First-principles data

Within DFT-r2SCAN, C15 ZrCo₂ (space group Fd3̄m, cubic) is found to have a spin moment of Zr of 0.35 μB and a spin moment of Co of 1.39 μB.